Computed values

We ran DFT-PBEsol on magnesium tantalate in C2/m (remark: without LO-TO splitting) and found that its highest phonon wavenumber at q = 0 (without LO–TO splitting) is 853 cm⁻¹.

When NbCoNiAl in F-43m is calculated with revTPSS (remark: doubtful: the cell isn't fully relaxed), the N(E) within ~0.2 eV of E$_F$ is 0.814 states/eV per atom, the mean Fermi velocity ⟨v$_F$⟩ is 2.529 10⁵ m/s, the spin polarisation near the Fermi level is -47.95 %, the Hill-averaged shear modulus G$_H$ is 51.07 GPa, the VRH-averaged elastic modulus E is 141.1 GPa and the elastic modulus C$_{11}$ is 217.5 GPa.

When Ni$_4$FeV in Cmmm (at the lattice parameters of VFePd$_4$) is calculated with DFT (LDA) (remark: doubtful), the N(E) within ~0.4 eV of E$_F$ is 1.347 states/eV per atom and the maximum atom-resolved spin moment is 2.431 Bohr magnetons.

When Mn3Si in Pm-3n is calculated with DFT-PBEsol, the maximum atom-resolved spin moment is 0.531 Bohr magnetons, the ν (Hill average) is 0.315, the longitudinal wave speed c$_L$ in a polycrystal is 7.492 km/s, the polycrystalline shear wave velocity is 3.895 km/s and the Debye temperature from elastic constants is 590.7 K. Measurements on Mn3Si (D0_3, Fm-3m) find an ordered moment of 0.19 μB (for Mn, 4.2 K, B/D sites).